| formula | space group | case | method | remark | calculated E_gap [eV] | experiment |
|---|---|---|---|---|---|---|
| K2CdSnS4 | I-4 | (100) surface, 14.5 Å film | HSE06 | - | 2.9 | bulk K2CdSnS4 (monoclinic): band gap 2.2 eV |
| PtCu3Al4 | Im-3m | - | HSE12s | - | 0.0 | - |
| Cr3Fe3GeAs2 | P-62m | (10-10) surface, 20.4 Å film | HSE06 | - | 0.0 | - |
| ordered BeSe0.5Te0.5 | I-42d | (110) face, 5.7 Å film | r2SCAN | - | 1.9 | - |
| Ba2GaSe | Cmcm | (001) face, 4.5 Å film | HSE06 | - | 0.5 | - |
| brookite O2Ti | - | (010) face, 13.8 Å film | HSE06 | - | 3.8 | bulk O2Ti (brookite, Pbca): band gap 3.0 eV |
| Ti2W | P21/m | - | HSE06 | - | 0.0 | - |
| Au2HfPd | Pmmn | - | HSE06 | - | 0.0 | - |
| C8La | P6/mmm | - | HSE06 | - | 0.0 | - |
| Sr2Cu | Pnma | - | r2SCAN+SOC | - | 0.0 | - |
| AgCs2I6La | - | (10-10) slab, about 7 Å thick, with Br for the outermost I | HSE06 | - | 3.8 | - |
| CaGe3 | - | (101) slab, about 13 Å thick | PBEsol | - | 0.0 | - |
| ClFeO2Sr | C2/m | (010) face, 7.8 Å film | HSE12s | not the ground state | 3.8 | - |
| Ca2In2S5 | P-3m1 | sheet, 1 layer | mTASK | - | 2.5 | - |
| Rb2ZrBr6 | Fm-3m | (111) surface, 18.4 Å film | r2SCAN | - | 3.2 | - |
| PdTe4V | Cm | 2D form, 1 layer | HSE03 | - | 0.0 | - |
| Ag2BaGeS4 | I222 | (001) face, 4.0 Å film | HLE17 | - | 2.6 | bulk Ag2BaGeS4 (tetragonal, I-42m): band gap 2.02 eV |
| PdRu6 | C2/m | - | HSE06 | - | 0.0 | - |
| MgZn2Te3 | Cc | (010) surface, 19.8 Å film | optPBE-vdW | - | 1.7 | - |
| O6Pb2RuTa | R-3 | (11-20) face, 11.3 Å film | PBEsol+DMFT | - | 0.3 | - |
| Sc4HfTiO10 | Amm2 | - | HSE06 | - | 4.9 | - |
| AgO8Pd4 | C2/m | (110) face, 15.6 Å film | HSE06 | - | 0.0 | - |
| BeS2Zn | Pmn21 | (010) face, 14.5 Å film | HSE06 | - | 3.9 | - |
| Sc5AsTe5 | C2/m | (100) surface, 18.1 Å film | HSE06 | - | 0.0 | - |